Calculated properties

crystal & space group & theory & result & measured \\
\hline
IScSe & Pmmn & r2SCAN, of the electrons alone & double refraction 0.412; optical refractive index 2.461 & - \\
Be$_2$MgP$_2$ & P-3m1 & HSE06 & calculated smallest direct gap 3.53 eV; calculated density 2.44 g cm⁻³; formation energy ΔE$_{cp}$ relative to the most competing phases -87 meV atom⁻¹ & - \\
AlBr$_4$Cd & P-3 & r2SCAN+rVV10 & average volume per atom 31 Å³ per atom & - \\
zinc-blende gallium arsenide & - & HSE06 with spin-orbit coupling & HSE06+SOC band gap 1.17 eV; Δ$_{SO}$ (HSE06+SOC) 0.364 eV; HSE06 spin splitting at the valence band maximum 0.000 meV; CB-edge spin splitting Δ$_c$ from HSE06 0.000 meV; Rashba parameter at the conduction band minimum (HSE06) 0.00 eV Å; valley splitting at the valence band maximum (HSE06) 0.000 meV & band gap 1.43 eV (zincblende) \\
Zr3NiN & Cmcm & r2SCAN+rVV10 & calculated density 7.18 g cm⁻³; formation energy ΔE$_{cp}$ relative to the most competing phases -39 meV atom⁻¹; atomisation energy per atom 6.61 eV per atom; density of states at the Fermi energy 0.46 per eV per atom & - \\
CuLaS$_3$Sr & Pnma & HSE06 & magnetic moment 0.0 μ_B/atom & - \\
MoRe$_2$Se$_4$ & P-1 & r2SCAN+rVV10 & calculated density 8.81 g cm⁻³; formation energy ΔE$_{cp}$ relative to the most competing phases -35 meV atom⁻¹; atomisation energy per atom 5.24 eV per atom & - \\
H2SeO4 & P-4 & the Bethe-Salpeter equation for an X-ray absorption spectrum (on r2SCAN's bands) & BSE absorption cross-section at the first O K-edge peak 3.494 Mb & - \\
AcLa$_4$ & R-3m & linear response in PBEsol & electron-phonon coupling constant λ 1.29 & - \\
Bi$_2$O$_3$Y & P-3m1 & r2SCAN+rVV10 & E$_f$ -2.1 eV per atom & - \\
pertechnetyl fluoride & P2$_1$/c & r2SCAN+rVV10 & magnetic moment 0.0 μ_B/atom & - \\
sodium orthoantimonate & P2/c & r2SCAN & calculated density 4.36 g cm⁻³; formation energy ΔE$_{cp}$ relative to the most competing phases -95 meV atom⁻¹; atomisation energy per atom 3.97 eV per atom & - \\